Ti3Co2NiSi3 (Amm2)
functional: DFT-PBE
electronic density of states near the Fermi level (within about 0.4 eV): 0.758 states/eV per atom

RbTiPBr2 (P-6m2), point defect Cu(i)^{×}, 35-atom simulation cell
functional: DFT-PBE
electronic density of states near the Fermi level (within about 0.4 eV): 0.317 states/eV per atom

TaCoSb (F-43m), point defect Va(Sb)^{×}, 24-atom simulation cell
functional: DFT-PBE
remark: doubtful
electronic density of states near the Fermi level (within about 0.4 eV): 0.527 states/eV per atom

Co2HfSi2 (I4/mmm), point defect Zr(Hf), -1.5% biaxial strain in the (001) plane (indexed on the ordered cell), 1 in 5
functional: DFT-PBE
electronic density of states near the Fermi level (within about 0.4 eV): 0.538 states/eV per atom